Computed values

## CdSnO3 [R32, no. 155]
MACE-MPA-0 (machine-learned potential) results
elastic constant C44: 45.91 GPa
Poisson's ratio (Hill average): 0.346
longitudinal speed of sound in a polycrystal: 5.389 km/s
transverse speed of sound in a polycrystal: 2.612 km/s
elastic Debye temperature: 368.1 K
experimental value: CdSnO3 (perovskite structure, Pnma): longitudinal speed of sound 6.33 km/s (polycrystal), transverse speed of sound 3.38 km/s (polycrystal)

## ordered In0.5Ga0.5Se0.5Te0.5 [P4/mmm, no. 123]
PET-OMAD-S (machine-learned potential) results
elastic constant C44: 17.75 GPa
Poisson's ratio (Hill average): 0.314
longitudinal speed of sound in a polycrystal: 3.527 km/s
transverse speed of sound in a polycrystal: 1.837 km/s
elastic Debye temperature: 209.3 K

## Sr2NbSnO6 [P4/m, no. 83]
MACE-MPA-0 (machine-learned potential) results
elastic constant C44: 67.02 GPa
Poisson's ratio (Hill average): 0.263
longitudinal speed of sound in a polycrystal: 6.122 km/s
transverse speed of sound in a polycrystal: 3.472 km/s
elastic Debye temperature: 479.6 K

## Pb2GeSn [P3m1]
PET-MAD-S 1.6 (machine-learned potential) results
elastic constant C44: 12.23 GPa
Poisson's ratio (Hill average): 0.328
longitudinal speed of sound in a polycrystal: 2.930 km/s
transverse speed of sound in a polycrystal: 1.482 km/s
elastic Debye temperature: 150.8 K

## Fe3Co2Ni [P4/mmm]
PET-OMat-S (machine-learned potential) results
elastic constant C44: 105.5 GPa
Poisson's ratio (Hill average): 0.397

## HfSi2CGe2 [P3m1]
PET-MAD-S 1.6 (machine-learned potential) results
elastic constant C44: 22.65 GPa

## ordered CdHf0.5Ti0.5O3 [R3, no. 146]
MACE-MPA-0 (machine-learned potential) results
elastic constant C44: 32.88 GPa
Poisson's ratio (Hill average): 0.337
longitudinal speed of sound in a polycrystal: 4.886 km/s
transverse speed of sound in a polycrystal: 2.420 km/s
elastic Debye temperature: 342.5 K

## In [I4/mmm]
DFT (r2SCAN) results
elastic constant C44: 9.80 GPa
experimental value: C44 6.55 GPa (single crystal, 293 K)